HfCp2Me2 adsorbed on amorphous SiO2 with 4.1 OH per nm² (coverage 0.69 per nm², intact) was studied in RPBE-D3//r2SCAN+rVV10 (remark: the same calculation in r2SCAN+rVV10 missed its lab check; one small patch, and a learned potential made the glass; the surface is metastable, as it has a lower form), where its adsorption energy (negative if bound) equals -1.12 eV.